Sc<sub>6</sub>Ir<sub>2</sub>O (P2<sub>1</sub>/c, no. 14) | DFT (r2SCAN) | mean screening shift of Sc 2p3/2: 0.21 eV
Sc<sub>6</sub>Co<sub>2</sub>In (Immm, no. 71) | DFT (r2SCAN) | mean screening shift of Sc 2p3/2: 0.04 eV